| compound | space group | functional | hyperbolic bandwidth [eV] | mean imaginary part of the interband dielectric function from 800 to 2500 nm |
|---|---|---|---|---|
| Ba2Mg3In5 | P-4m2 | DFT (r2SCAN) | 0.00 | 21 |
| orthorhombic ScZrZn | Cmcm | DFT (r2SCAN) | 0.00 | 52 |
| Ag6Ga2Al3 | R-3m | DFT (r2SCAN) | 0.00 | 51 |
| ScMg3Rh4 | R-3m | DFT (r2SCAN) | 0.00 | 24 |
| hexagonal BaMg₆Au₄ | P-6m2 | DFT (r2SCAN) | 0.00 | 52 |
| orthorhombic La₇In₃ | Immm | DFT (r2SCAN) | 0.00 | 44 |
| tetragonal Fe₂Co₃ | I4/mmm | DFT (r2SCAN) | 0.00 | 20 |
| tetragonal Sr₂RhCu₃Sn₄ | P-4m2 | DFT (r2SCAN) | 0.00 | 36 |